{"formula": "a-In-Zn-O (cation ratio In:Zn = 1:1)", "case": "O atom (bonded to 3 In and 1 Zn; 3.64 Å from the defect) at interstitial H (charge -1; as a hydroxyl; nearest metals Zn at 2.3 Å, In at 2.5 Å, Zn at 2.5 Å, Zn at 2.7 Å and In at 3.0 Å)", "xc": "HSE06 on r2SCAN geometries", "remark": "such values missed their lab check; a learned potential made the glass; it may ionize in a larger cell; metals trap two of the electrons, and in HSE06 such forms are almost never as stable as charge +1; includes a lasting rearrangement of the glass; the sign means little, as η is near 1", "quadrupole coupling C_Q of ¹⁷O [MHz]": -1.68}
{"formula": "sphalerite-type cadmium telluride", "case": "Ru_Cd defect, total spin moment of 1 μB in the +1 charge state and 2 μB in the 0 charge state, with a metastable structure in the 0 charge state", "xc": "DD-r2SCAN", "remark": "a lower electronic state was found; such values missed their lab check", "emission width at 0 K (electron capture at charge +1) [eV]": 0.10, "emission width at 0 K (hole capture at charge 0) [eV]": 0.10}
{"formula": "bilayer of H-MoSTe (S-Mo-Te from the bottom) in AbA AbA stacking", "case": "stacking order: bottom → top, anions: uppercase", "xc": "optB86b-vdW", "remark": "not checked against measurements; rough, as the gap is nearly or fully closed; sensitive to the choice of valence shells", "energy relative to AbA BcB stacking [meV per unit cell]": 88.23, "interlayer spacing between the facing atomic planes [Å]": 3.829}
{"formula": "a-Ga-Zn-O (cation ratio Ga:Zn = 1:1)", "case": "O atom (bonded to 3 Ga and 1 Zn; to 2 Ga and 2 Zn without the defect; 2.28 Å from the defect) at an O vacancy (charge +2; the missing O was bonded to 2 Ga and 1 Zn; nearest metals Ga at 2.0 Å, Ga at 2.1 Å, Zn at 2.1 Å, Ga at 2.2 Å and Ga at 3.2 Å)", "xc": "HSE06 on r2SCAN geometries", "remark": "such values missed their lab check; a learned potential made the glass; includes a lasting rearrangement of the glass; the sign means little, as η is near 1", "quadrupole coupling C_Q of ¹⁷O [MHz]": -3.42}
{"formula": "a shorted capacitor of polar (Pca21) Hf0.5Zr0.5O2 (111) between Ru(0001) electrodes", "case": "6 cation planes thick, ordered alloy, hcp Ru strained to fit the film, abrupt single-domain model, polarization counted from cubic fluorite, with Zr in place of all the outermost cations at its top interface", "xc": "PBEsol on r2SCAN+rVV10 geometries", "remark": "not checked against measurements", "difference between the polarities in the two interfaces' mean electron barrier (polarized up minus down) [eV]": 0.04, "energy difference between the polarities (polarized up minus down) [J/m²]": -0.03}
{"formula": "otherwise clean InAs(110) surface", "case": "reaction PH2* → PH* + H* (decomposition of an adsorbed fragment; the group's H moves to a surface As atom that is three or more bonds from its site) at two bonded surface atoms (In-PH2 and As-H), 1.57 nm² supercell", "xc": "ωB97M-V//r2SCAN+rVV10", "remark": "not checked against measurements; the surface rearranged as it relaxed", "reaction energy [eV]": 1.38}
{"formula": "a Ga dangling bond (backed by three N) with added OH near the interface of SiO2 on the polar faces of GaN", "case": "0.6 Å into the GaN from interface 1, the Ga face, (0001), of GaN against SiO2", "xc": "r2SCAN", "remark": "one site in one model; the site was built around H, so may be tight; a lower structure may be missing; the passivant also bonds to other atoms; not checked against measurements", "binding energy (positive if bound) relative to a free OH radical (charge +1 before and after) [eV]": 1.94, "binding energy (positive if bound) relative to a free OH radical (charge 0 before and after) [eV]": 4.66, "binding energy (positive if bound) relative to a free OH radical (Fermi level at the VBM of GaN) [eV]": 2.43, "binding energy (positive if bound) relative to a free OH radical (Fermi level at mid-gap of GaN) [eV]": 3.61, "binding energy (positive if bound) relative to a free OH radical (Fermi level at the CBM of GaN) [eV]": 4.66}
{"formula": "Al0.25Ga0.75N grown pseudomorphically on GaN(0001)", "case": "Ga atom (bonded to 3 N at 1.96 to 2.01 Å; 1.9 Å from the defect's centre; 1.6 Å into the Al0.25Ga0.75N from the interface at the Ga face (0001) of GaN) at an N vacancy (charge 0; spin moment 1 μB; 1.0 Å into the Al0.25Ga0.75N from the interface at the Ga face (0001) of GaN) in a stack", "xc": "PBEsol ΔSCF on HSE06 geometries", "remark": "atoms' shifts narrowly missed their lab check; one small model of the interface; the alloy is an ordered stand-in; the mean of any spin-split line", "core-level Ga 2p binding-energy shift (relative to the same atom without the defect) [eV]": -0.22}
{"formula": "Mg on In's site near the interface of amorphous HfO2 on amorphous In3GaZn2O8", "case": "1.1 Å into the amorphous In3GaZn2O8 from interface 2, at a site bonded to 6 O, Fermi level at the VBM of amorphous In3GaZn2O8, against hcp Mg and tetragonal In", "xc": "HSE06", "remark": "one site in one model; not converged with the cell's size; a hybrid's energy for a metal is a doubtful reference; not checked against measurements", "formation energy (charge +1) [eV]": -2.32, "formation energy (charge 0) [eV]": -0.56}
{"formula": "uncovered (111) face of iridium", "case": "surface Ir atom (bonded to H and 9 Ir; level with the adsorbate-free surface's top heavy atom; one of 2 alike) beside reacted SiH2(NHtBu)2 (split into C8H20N2Si (on Ir) and 2 × H (on Ir)), coverage 0.63 × 10¹⁴ cm⁻²", "xc": "r2SCAN on r2SCAN+rVV10 geometries", "remark": "other products may be lower", "Bader charge of Ir (ground state) [e]": -0.06, "Bader charge of Ir (with the core hole, counting its charge) [e]": -0.21, "range of the initial-state Ir 4f7/2 shifts over the like atoms (highest less lowest) [eV]": 0.08}
{"formula": "wurtzite aluminum nitride", "sg": "P63mc, hexagonal", "case": "Os_Al defect, charge +3, spin 1, about C3v symmetry, nucleus: Al with 4 N at 1.84 to 2.03 Å, 3.1 Å from the atom with the most spin, mean of 3 alike", "xc": "DD-PBE0 on HSE06 geometries", "remark": "the isotropic part lacks core polarization", "isotropic ²⁷Al hyperfine coupling a [MHz]": 8.98, "axial ²⁷Al hyperfine coupling b (A∥ = a + 2b) [MHz]": 1.76}
{"formula": "diamond-cubic germanium", "case": "Bi_Ge–V_Ge center, experimental lattice parameters, q = -2, S = 1/2, approximately Cs symmetry", "xc": "r2SCAN on HSE06 geometries", "remark": "probably depends on the cell's size; sensitive to the k-mesh", "net spin on all the Bi atoms [electrons]": 0.00, "net spin on all the Ge atoms [electrons]": 1.00}
{"formula": "Ru(0001) surface with a 1/4 ML p(2×2) oxygen adlayer in hcp hollow sites", "case": "C atom (bonded to 3 H and Pt; C-Pt 2.12 Å) of intact adsorbed Pt(MeCp)Me3, coverage 0.99 × 10¹⁴ cm⁻²", "xc": "RPBE ΔSCF on r2SCAN+rVV10 geometries", "remark": "its lab check passed, but had no case like this; partly dissociated, with a bond stretched by over 18%", "core-level C 1s binding energy (from the Fermi level, calibrated to one measured line) [eV]": 283.16}
{"formula": "hafnia", "sg": "Pca21, orthorhombic", "case": "N_O–Ta_Hf center, charge +2, at a 3-fold site of O, C1 symmetry, local vibrational mode: the only one", "xc": "HSE06 at r2SCAN's lattice", "remark": "its lab check passed, but had no case like this; may lie within the host's longitudinal optical band", "harmonic wavenumber [cm-1]": 866}
{"formula": "gaseous Si(OMe)3(dmae)", "case": "name: (2-dimethylaminoethoxy)trimethoxysilane", "xc": "binary-encounter-Bethe (BEB) theory on Hartree-Fock orbitals with an ωB97M-V threshold", "remark": "not checked against measurements", "electron-impact ionization rate coefficient (Maxwellian electrons, kT = 2 eV) [m³/s]": 5.2e-16, "electron-impact ionization rate coefficient (Maxwellian electrons, kT = 3 eV) [m³/s]": 4.1e-15, "electron-impact ionization rate coefficient (Maxwellian electrons, kT = 5 eV) [m³/s]": 2.9e-14, "electron-impact ionization rate coefficient (Maxwellian electrons, kT = 10 eV) [m³/s]": 1.7e-13}
{"formula": "an In dangling bond (backed by two As and two O) with Si in place of the In near the interface of Al2O3 on In-terminated InAs(001)", "case": "1.0 Å into the InAs from interface 1, the upper cation-terminated (001) face of InAs against Al2O3", "xc": "HISS", "remark": "one site in one model; a hybrid's energy for a metal is a doubtful reference; not checked against measurements", "passivation reaction energy (negative if exothermic) exchanging atoms with Si and tetragonal In (Fermi level at mid-gap of InAs) [eV]": 0.25}